Computed values

| Crystal | Space group | System | Method | Net magnetic moment [μB per atom] | expt. |
|---|---|---|---|---|---|
| Fe₃Si | Pm-3m | - | GGA-PBEsol | 1.54 | Fe3Si (D0_3, Fm-3m): saturation moment per atom = 1.27 μB (6.5 K, bulk, prepared at 800 C) |
| GdScO3 | Pnma | -1.5% biaxial strain in the (001) plane | GGA-PBE | 1.40 | - |
| CsVO2 | Cmce | - | PBE+U | 0.50 | - |
| CrMnAs₂ | Pmc2₁ | - | GGA-PBE | 0.77 | - |
| ScAu₂FeO₄ | C2/m | +0.5% biaxial strain in the (001) plane | vdW-DF-cx | 0.00 | - |
| ScFeO₃ | R3m | - | vdW-DF-C09 | 0.50 | - |
| face-centered cubic Ni | - | - | GGA-PBEsol | 0.66 | saturation moment per atom = 0.6 μB (fcc) |
| Tl₂Pb₂CrO₆ | I4/mmm | - | r²SCAN | 0.15 | - |
| Mn₂HfTiO₆ | R3 | -0.5% biaxial strain in the (0001) plane | GGA-PBEsol | 0.00 | - |
| CoFe | C2/m | - | r²SCAN | 2.34 | CoFe (phase not stated): saturation moment per atom = 2.4 μB (293 K) |
| NbVS₂Se₂ | P3m1 | at 1.5 GPa | r²SCAN+rVV10 | 0.16 | - |
| L10-ordered MnGa | - | - | GGA-PBE | 1.27 | - |